- bulk GaN (P63mc) in which selenium occupies 2.78% of the nitrogen positions (impurity density 1.2×10²¹ cm⁻³), periodic charge-neutral doping, pristine r2SCAN lattice constants, SOC not included: r2SCAN meta-GGA (remark: not checked against measurements) number of free electrons per dopant 1
- the reaction CH3C(CH)(CH3)NH2* → CH3C(CH)CH3* + NH2* on Cu(111): r²SCAN+rVV10//rev-vdW-DF2 (remark: not checked against measurements) reaction energy (each species adsorbed separately) 0.05 eV
- amorphous indium gallium zinc oxide with an atomic ratio of In:Ga:Zn = 2:1:3, In atom (bonded to 5 O; 3.65 Å from the defect) at an O vacancy holding two H (charge 0; as two H on metals; the missing O was bonded to 1 In, 1 Ga and 2 Zn; nearest metals Ga at 1.9 Å, Zn at 2.1 Å, Zn at 2.1 Å, In at 2.4 Å and Zn at 3.3 Å): r2SCAN meta-GGA (remark: such values missed their lab check, which had only other elements; a learned potential made the glass; the sign means little, as η is near 1) quadrupole coupling C_Q of ¹¹⁵In 153 MHz, field-gradient asymmetry η 0.91
- gaseous Ni(PF3)3, name: tris(trifluorophosphine)nickel: B2GP-PLYP-D3(BJ)//ωB97X-D3(BJ) (remark: not checked against measurements; the double hybrid and the other functionals disagree) vertical ionization energy 10.19 eV, adiabatic ionization energy 9.36 eV
- α-quartz silica (space group P3221, no. 154), O_i, charge -1, spin 1/2, about C1 symmetry, nucleus: Si with 5 O at 1.65 to 1.82 Å, 1.82 Å from the atom with the most spin: DD-PBE0 on HSE06 geometries net spin on the atom (in its Voronoi cell) -0.017 electrons
- amorphous InGaZnO4 of low density (5.24 g/cm³), O atom (bonded to 2 In and 2 Zn; 3.83 Å from the defect) at interstitial H (charge -1; as a hydroxyl; nearest metals Zn at 2.7 Å, In at 2.8 Å, Ga at 2.8 Å, In at 3.0 Å and Zn at 3.1 Å): HSE06 on r²SCAN geometries (remark: such values missed their lab check; a learned potential made the glass; metals trap two of the electrons, and in HSE06 such forms are almost never as stable as charge +1; includes a lasting rearrangement of the glass) quadrupole coupling C_Q of ¹⁷O -2.40 MHz
- the reaction Sc(Cp)* → Sc* + (Cp)* on Al/Sc-terminated Al3Sc(111): rev-vdW-DF2 (remark: this method puts whole depositions too far uphill) reaction energy (each species adsorbed separately) 1.20 eV
- the aqueous cleavage of the Si-O bond of Si(OSiH3)(OH)2-OSiH3 (a cluster model of SiO2) by water (helped by H3PO4), 3 further explicit waters, etchant at 1 mol/L, associative path: ωB97M-V/SMD//B3LYP-D4 (remark: this method missed its lab check) Gibbs energy of the reactant complex relative to the separated reactants (25 °C) 23.0 kJ/mol, Gibbs energy of the first transition state relative to the separated reactants (Si-O forms and H transfer, 25 °C) 68.3 kJ/mol, Gibbs energy of the first intermediate relative to the separated reactants (adduct, 25 °C) 57.1 kJ/mol, Gibbs energy of the second intermediate relative to the separated reactants (adduct, 25 °C) 87.7 kJ/mol, Gibbs energy of the product complex relative to the separated reactants (25 °C) 35.2 kJ/mol
- Heusler Pd2ZrAl: DFT (PBEsol) (remark: not checked against measurements; the lattice has imaginary phonons at 295 K in one or more functionals) Fermi surface area summed over both spins 28.0 Å⁻², mean Fermi velocity 4.62 ×10⁵ m/s, density of states at the Fermi level 0.672 states/(eV atom)
- cubic indium arsenide (space group F-43m, no. 216), vanadium on the In site: r²SCAN+rVV10 distance from the V atom to its nearest neighbour, As (charge 0) 2.49 Å, displacement of the V atom from the lattice site (charge 0) 0.08 Å
- OH-covered Cu2O(100) (5.6 bridging OH per nm²), a model for native Cu oxide, reaction HfCp2Me2 → Hf(C5H5)2Me* + Me* (with one of the surface's OH pulled off it and onto the Hf in the product's settled form, so that the unit has no bond to the surface; HfCp2Me2 = bis(cyclopentadienyl)dimethylhafnium), 1.43 nm² slab cell, gas phase at 10 Pa: transition-state theory on r²SCAN+rVV10 (remark: this method missed its lab check on sticking probabilities; a product has no bond to the surface, and might desorb; the product can fall back, so it assumes a further step that takes 1 s; with estimated vibrations) log10 of the net rate per site in s⁻¹, ignoring competing reactions (150 °C) -1.3, log10 of the net rate per site in s⁻¹, ignoring competing reactions (250 °C) -1.5, log10 of the net rate per site in s⁻¹, ignoring competing reactions (350 °C) -1.7, log10 of the net rate per site in s⁻¹, ignoring competing reactions (450 °C) -2.6
- Ru(C2H5)(CO)2/Ru(10-11) adsorption system: r²SCAN+rVV10//rev-vdW-DF2 (remark: the same calculation in rev-vdW-DF2 missed its lab check; some starts fell apart, so it may be short-lived) formation energy (against Ru(s), CH4(g), H2O(g) and H2(g)) 2.99 eV